DFT results

crystal	space group	system	functional	electron work function [eV]
RuIn3	P42/mnm	(001) surface, 3.6 Å film	PBEsol	4.13